DFT results

* BeMgZn₂S₄ [P-42m, #111], biaxial ε∥ = -1.5%, (100) plane: PET-OMat-S (machine-learned potential) strain energy per atom 2.602 meV per atom, average in-plane stress (σxx + σyy)/2 (tensile > 0) -1.466 GPa
* Sc₄Zr₂Bi₂ON [I4/mmm, #139]: HSE calculated Eg 0.00 eV
* BaSr3Cu2O4Se2 [I4mm]: r²SCAN V/N 18.3 Å³/atom
* Nb₂Au₃ [Immm, #71]: r²SCAN lowest optical-branch frequency at the BZ center (negative for an imaginary mode) 61.68 cm⁻¹
* Ti₂TaBi [P4/mmm, #123]: PET-OMAD-S (machine-learned potential) formation energy per atom -0.11 eV atom⁻¹
* ScZrRu₂ [P4/mmm, #123]: r²SCAN electronic density of states near the Fermi level (within about 0.2 eV) 0.359 states/eV per atom, average electron speed at the Fermi level 7.257 10⁵ m/s, polarization-averaged intraband plasma energy 5.838 eV, Drude ħω_p (ab-plane component) 5.998 eV, c-axis Drude plasma frequency 5.502 eV, bulk resistivity × MFP, directional mean 11.88 10⁻¹⁶ Ω m²
* Ba₃Mg₃AsN₂H₃ [R3, #146]: HISS (remark: without LO-TO splitting) ω_max(Γ) 1214 cm⁻¹
* YCuTe2 [P2/m]: GGA-PBEsol (remark: without LO-TO splitting) ω_max(Γ) 186 cm⁻¹
* RuTi3CN [Amm2]: HISS V/N 11.9 Å³/atom
* TaGe2 [I4/mmm], on the lattice of MoGe2: LDA (VWN) calculated Eg 0.00 eV; vs measured: unstrained TaGe2 (phase not stated): band gap 0 eV (metallic, no gap)
* Mg₃ZnO₄ [P-6m2, #187], biaxial ε∥ = -0.75%, (0001) plane: r²SCAN a-axis length 3.450 angstrom, lattice constant c 8.489 angstrom, crystal density 3.838 g/cc, mean nearest-neighbour (NN) spacing 1.992 angstrom, minimum distance from Mg to its nearest neighbors 1.992 angstrom, maximum first-shell bond length around magnesium 2.127 angstrom
* LiS [P-1, #2]: GGA-PBEsol low-frequency dielectric constant 10.0
* zinc-blende InP [F-43m], -2% biaxial strain in the (110) plane: LDA+SOC strain energy per atom 8.474 meV per atom, average in-plane stress (σxx + σyy)/2 (tensile > 0) -2.773 GPa
* Ra4Sr2Se3S3 [C2]: GGA-PBEsol formation energy per atom -1.98 eV atom⁻¹
* TiGaAl [P4/nmm]: r²SCAN phonon-limited in-plane resistivity ρab at 300 K 33.01 μΩ·cm, phonon-limited electrical resistivity ρc at 300 K 27.88 μΩ·cm, total EPC strength λ 0.380, mean free path of electrons at 300 K 6.073 nm
* Ga₄AlN₅ [R3m, #160]: GFN1-xTB (tight binding) K0 98 GPa
* Cs₂KRbAu₂P₂ [Pm, #6]: r²SCAN (remark: doubtful) CBM effective mass 0.53 m_e
* W₃Cr₅ [P4/mmm, #123]: r²SCAN calculated Eg 0.00 eV
* BaSrPdAg [F-43m, #216]: GGA-PBEsol resistivity ρ at 300 K 27.3 μΩ·cm
* Ba₄SSe₃ [Cmmm, #65]: r2SCAN+SOC calculated Eg 2.29 eV
* Sr₈RuIr₃ [Pm-3m, #221]: HSE electronic density of states near the Fermi level (within about 0.4 eV) 0.602 states/eV per atom
* Fe₂PbO₄ spinel: LDA (remark: not the ground state) calculated Eg 0.00 eV
* RhPd [P-3m1, #164]: r²SCAN V/N 14.4 Å³/atom
* Ta2VC3 [P4/nmm]: PET-OMat-S (machine-learned potential) single-crystal elastic constant C44 144.3 GPa, Hill-averaged Poisson ratio 0.255, longitudinal sound velocity vl (polycrystalline) 6.823 km/s, shear sound speed (polycrystalline) 3.913 km/s, Debye characteristic temperature from elastic data 588.6 K
* La₂TeS [R-3m, #166]: optB88-vdW V/N 29.5 Å³/atom
* Mg₃CdSTe₃ [R3m, #160]: PBEsol+D3(BJ) (remark: without LO-TO splitting) ω_max(Γ) 323 cm⁻¹
* NaLi₂Sb [Amm2, #38]: GGA-PBEsol CBM effective mass 0.16 m_e
* Ca₂LaNbO₆ [C2/m, #12]: r²SCAN CBM effective mass 0.94 m_e
* MgNi2B2 [I4/mmm]: GGA-PBEsol formation energy per atom -0.28 eV atom⁻¹
* Na₄BaSb₂ [R-3m, #166]: evGW@r2SCAN calculated Eg 1.86 eV
* Pd [Fm-3m], +1.6% uniaxial strain along [111]: r2SCAN-L electronic density of states near the Fermi level (within about 0.2 eV) 2.300 states/eV per atom, average electron speed at the Fermi level 2.738 10⁵ m/s, polarization-averaged intraband plasma energy 7.004 eV, Drude ħω_p (ab-plane component) 7.140 eV, c-axis Drude plasma frequency 6.725 eV, bulk resistivity × MFP, directional mean 4.520 10⁻¹⁶ Ω m²; vs measured: unstrained Pd (Fm-3m): plasma energy 6.5 eV (crystalline, Drude fit), plasma energy 5.67 eV (from infrared Drude fit, optical)
* TaNi₅Al₄ [P4/mmm, #123]: AM05 electronic density of states near the Fermi level (within about 0.2 eV) 0.549 states/eV per atom